First-principles data

Within HSE, Ni substituting for B (NiB) in cubic BN (boron nitride) [F$\bar{4}$3m] (charge +1, spin 1, about Cs symmetry, nucleus: B with 4 N at 1.55 to 1.57 Å, 2.58 Å from the atom with the most spin) is found to have an e²qQ/h for ¹¹B of -0.32 MHz, a quadrupole asymmetry parameter of 0.81, a local spin population from Voronoi analysis of -0.003 electrons, a s contribution to the site's PAW-sphere spin magnetisation of -0.001 electrons and a N$_{p}$↑ − N$_{p}$↓ in the atom's PAW sphere of -0.007 electrons.